cyclo[CCCH2CH2CCCH2CH2]* + * → cyclo[CCCH2CH2CCCH2CH]* + H* over Ir(100) was studied in optB88-vdW//rev-vdW-DF2 (remark: not checked against measurements), where its reaction energy (each species adsorbed separately) equals -0.10 eV. Rh–F bond scission in RhF* to give Rh* and F* on Zn-modified Rh(111) (11.9 Zn adatoms per nm²) (cell cross-section 1.01 nm^2) was studied in RPBE//rev-vdW-DF2 (remark: this method puts whole depositions too far uphill; the surface itself rearranges; the layer rearranges into a higher form than its reference, and a lower one may exist), where its reaction energy (each species adsorbed separately) equals -0.13 eV. N2H4(ads) → NH2NH(ads) + H(ads) on Ru(10-15) at a PhEt precoverage of 1.8 nm⁻² (1.69 nm² cell, PhEt: ethylbenzene) was studied in optB88-vdW//rev-vdW-DF2 (remark: not checked against measurements), where its reaction energy (each species adsorbed separately) equals -0.76 eV. Within RPBE//rev-vdW-DF2, the surface step HCl_ads → Cl_ads + H_ads on D0_23-ZrAl3(110) (Al-terminated) (remark: not checked against measurements) is found to have a reaction energy (each species adsorbed separately) of -1.66 eV. Within rev-vdW-DF2//r2SCAN+rVV10, the etch step (*N)ZrF3 + HCl(g) → *NH + ZrClF3(g) (HCl breaking the last Zr-N back bond; once the site has reacted with 2 HF; Zr in place of the reacting Si atom; the site also has a dative bond to *NH2) on β-Si3N4(0001) with surface group densities of 6.0 nm⁻² for NH2 and 6.0 nm⁻² for NH (supercell cross-section 1.50 nm²) (remark: not checked against measurements) is found to have a reaction energy (from the separated reactants to the separated products) of 0.41 eV. Within rev-vdW-DF2, the reaction Hf(CH3O)(MeCp)(CH3)* → Hf(CH3O)(CH3)* + (MeCp)* on Hf/N-terminated HfN(100) (remark: this method puts whole depositions too far uphill) is found to have a reaction energy (each species adsorbed separately) of 0.64 eV. Within RPBE//rev-vdW-DF2, the dissociation step *CCHCCC → *CCHCC + *C on the (110) facet of RuAl terminated by both Al and Ru (remark: not checked against measurements) is found to have a reaction energy (each species adsorbed separately) of -0.45 eV. Within rev-vdW-DF2 on r2SCAN+rVV10 geometries, the reaction Si-O + HCl → Si-Cl + H-O of one molecule with one Si-O bond in amorphous SiOₓ with x = 1.75 (modelled as Si40O70) (at one 1.65 Å bond picked for a low transition state, with the attacked Si bonded to 3 O and 1 Si, and the leaving O to 2 Si at an angle of 146° to the bond) (remark: the same calculation in r2SCAN+rVV10 missed its lab check on reaction energies; the glass is a bond-switching model) is found to have a reaction energy (from the free gas and the empty glass, negative if favourable) of -0.09 eV. Within optB88-vdW//rev-vdW-DF2, MoOCl4* → MoOCl3* + Cl* on Mo(110) precovered with 8.0 Cl/nm² (cell cross-section 1.12 nm^2) (remark: this method puts whole depositions too far uphill; the layer rearranges into a higher form than its reference, and a lower one may exist; an adsorbed state may be short-lived) is found to have a reaction energy (each species adsorbed separately) of -0.18 eV. AlHCl* → AlCl* + H* on η2-CuAl(001) (Al/Cu-terminated, axis convention b < c < a) was studied in r2SCAN+rVV10//rev-vdW-DF2 (remark: this method puts whole depositions too far uphill), where its reaction energy (each species adsorbed separately) equals 0.33 eV. The reaction F* + SiMe3* → SiMe3F (ligand's removal by a reducing agent's fragment; following SiMe3F → SiMe3* + F*; the grafted Si is bonded to one Pt of the surface) on bare Pt(111) (1.07 nm² cell) was studied in rev-vdW-DF2//r2SCAN+rVV10 (remark: not checked against measurements; its electronic state is in doubt), where its reaction energy (to the separated products) equals -0.52 eV, its reaction energy (to the adsorbed products, before desorption) equals -0.94 eV and its desorption energy of the gaseous product equals 0.41 eV. Within r2SCAN+rVV10//rev-vdW-DF2, the NiSi(010) surface step CH3NCHC(CH2)OH(ad) → CH3NCHC(CH2)O(ad) + H(ad) (Ni/Si-terminated, cell edges b < a < c) (remark: not checked against measurements) is found to have a reaction energy (each species adsorbed separately) of -1.02 eV. Within optB88-vdW//rev-vdW-DF2, the elementary step *Co(CH3NC(CH3)NCH2)(Me-amd) → *Co(Me-amd) + *CH3NC(CH3)NCH2 over Co/Si-terminated CoSi2(110) (Me-amd: N,N'-dimethylacetamidinate) (remark: this method puts whole depositions too far uphill) is found to have a reaction energy (each species adsorbed separately) of -2.26 eV. Al(CH2CHCH2)(C2H5)* → Al(C2H5)* + CH2CHCH2* on Al-terminated NiAl(100) was studied in optB88-vdW//rev-vdW-DF2 (remark: this method puts whole depositions too far uphill), where its reaction energy (each species adsorbed separately) equals -0.79 eV. the reaction SiCl* → Cl* + Si* on Si-terminated NiSi2(111) precovered with 15.6 Si per nm² (cell cross-section 1.15 nm^2) was studied in rev-vdW-DF2 (remark: not checked against measurements; the surface itself rearranges), where its reaction energy (each species adsorbed separately) equals 0.15 eV. Within r2SCAN+rVV10, the reaction O-H* + O-SnMe3* → (O)2SnMe2* + CH4 (later ligand exchange; following O-H* + SnMe4 → O-SnMe3* + CH4; the grafted Sn is bonded to one O of the surface) on a-SiO2 slab with a surface OH concentration of 4.1 per nm² (slab area 1.45 nm² per cell) (remark: not checked against measurements; may be largely strain; one patch of a glass that a learned potential made) is found to have a reaction energy (to the separated products) of -0.29 eV, a reaction energy (to the adsorbed products, before desorption) of -0.53 eV and a desorption energy of the gaseous product of 0.23 eV. the reaction SiI2OH* → SiI2* + OH* on Mo/Si-terminated tetragonal MoSi2(110) was studied in RPBE//rev-vdW-DF2 (remark: not checked against measurements), where its reaction energy (each species adsorbed separately) equals 0.73 eV. Within rev-vdW-DF2, the reaction Sc(Me-amd)Cp2* → Sc(CH3NC(CH3)NCH2)Cp2* + H* on Sc/Si-terminated ScSi(010) (axes c < a < b) (Me-amd: N,N'-dimethylacetamidinate) (remark: this method puts whole depositions too far uphill; an adsorbate's ring lies on the surface, and has nearly left its metal) is found to have a reaction energy (each species adsorbed separately) of 0.10 eV. Within r2SCAN+rVV10//rev-vdW-DF2, dissociation of adsorbed CH2CH2NCH2 into CH2CHNCH2* and H* on Al-terminated Ni2Al3(10-11) (remark: not checked against measurements) is found to have a reaction energy (each species adsorbed separately) of -0.30 eV. the HfSi(210) surface reaction SiH3F* → SiH3* + F* (Si-terminated slab, cell edges b < c < a) was studied in r2SCAN+rVV10//rev-vdW-DF2 (remark: not checked against measurements), where its reaction energy (each species adsorbed separately) equals -0.24 eV. the reaction Al(iPr-amd)Cl* → Al(iPr-amd)* + Cl* on Al/Cu-terminated θ-CuAl2(101) (iPr-amd: N,N'-diisopropylacetamidinate) was studied in r2SCAN+rVV10//rev-vdW-DF2 (remark: this method puts whole depositions too far uphill), where its reaction energy (each species adsorbed separately) equals 0.37 eV. The etch step ClF3(g) → Cl (on 3 Ti) + 3 F (each on 3 Ti) (ClF3 breaking its Cl-F bond) on clean TiN(111) surface with titanium termination (0.93 nm^2 surface supercell) was studied in rev-vdW-DF2//r2SCAN+rVV10 (remark: not checked against measurements; its electronic state is in doubt; r2SCAN+rVV10's magnetism here may be an artefact), where its reaction energy (from the separated reactants to the product) equals -17.38 eV. The reaction Mg-O + NH3 → Mg-NH2 + H-O of one molecule with one Mg-O bond in MgSiO3 glass (minimum encountered when sampling such bonds) was studied in PBE0-D3(BJ) on r2SCAN+rVV10 geometries (remark: the same calculation in r2SCAN+rVV10 missed its lab check on reaction energies; a learned potential made the glass; the search is unsure in glasses with a metal; the attacked bond doesn't fully break), where its reaction energy (from the free gas and the empty glass, negative if favourable) equals -0.55 eV. Within PBE0-D3(BJ) on r2SCAN+rVV10 geometries, the reaction Ge-Se + H2O → Ge-OH + H-Se of one molecule with one Ge-Se bond in GeSe2 glass (one representative site, d(Ge–Se) = 2.36 Å, ∠Ge–Se–Ge = 95°, attacked Ge bound to 4 Se, leaving Se to 2 Ge) (remark: the same calculation in r2SCAN+rVV10 missed its lab check on reaction energies; a learned potential made the glass; other bonds change too) is found to have a reaction energy (from the free gas and the empty glass, negative if favourable) of 0.42 eV.